Computed values

## Si(111), with one Br on each top Si atom, etch step (*Si)3SiBr + H2O(g) → (*Si)2SiBr(OH) + *SiH (H2O breaking the Si-Si back bond), 1.15 nm² cell
r2SCAN+rVV10 results
remark: this method missed its lab check on barriers; a higher saddle may lie on the way
activation energy Ea with respect to the adsorbed reactant state: 2.77 eV
effective barrier (largest energy rise from an earlier to a later state along the pathway): 2.77 eV

## SiO₂(101) (α-cristobalite, 4.9 single silanols/nm²), reaction O-Si(SiCl3)Cl2* + Me2NNH2 → O-Si(SiCl3)Cl(NHNMe2)* + HCl (co-reactant's ligand exchange; following O-H* + Si2Cl6 → O-Si(SiCl3)Cl2* + HCl; the grafted Si is bonded to one O of the surface; SiCl3 = trichlorosilyl), in-plane supercell area of 1.63 nm²
HSE06-D3(BJ)//r2SCAN+rVV10 with a CCSD(T) cluster correction results
remark: r2SCAN+rVV10 missed its lab check on barriers; a higher saddle may lie on the way; no saddle was found
reaction barrier with respect to the adsorbed initial state: 0.81 eV

## otherwise H-terminated Ge(110), reaction GeH3SiH3(g) → GeH3* + SiH3* (dissociative adsorption) at two bonded surface atoms (bare Ge and bare Ge), A = 1.36 nm² per surface cell
HSE06-D3(BJ)//r2SCAN+rVV10 with a ωB97M-V cluster correction results
remark: r2SCAN+rVV10 missed its lab check on barriers; a lower path may exist
energy barrier measured from the adsorbed state: 0.71 eV
ETS − E(separated reactants): 0.18 eV
overall reaction barrier, maximum energy rise from any state to a subsequent state: 0.71 eV

## unpassivated NiO(100) surface, etch step COF2(g) → COF (on 1 Ni and 1 O) + F (on 2 Ni), with the surface's Ni-O parted (COF2 breaking its C-F bond), surface area of 1.38 nm² per cell
HSE06-D3(BJ)//r2SCAN+rVV10 results
remark: not checked against measurements; a higher saddle may lie on the way; a lower path may exist; no Hubbard U; the path starts from an adduct; the saddle covers only a later part of the step; the saddle covers only part of the step; the saddle may be that of another motion
energy barrier from the adsorbed state: 0.69 eV
ETS − E_separated reactants: -0.27 eV
barrier height for the reverse reaction: 0.04 eV